Formula	Case	Theory	Remark	Binding energy of H relative to an interstitial H 1.8 Å into the amorphous Si3N4, E_F at the valence-band maximum of GaN (positive = bound) [eV]
N dangling bond plus added H (two Si back-bonds) near the Si3N4/GaN polar-face interfaces	depth 1.8 Å in a-Si3N4 from interface 2 with the N face (000-1) of GaN	r2SCAN	one site in one model; a lower structure may be missing; a form with H as a separate proton is probably lower; not checked against measurements	-0.56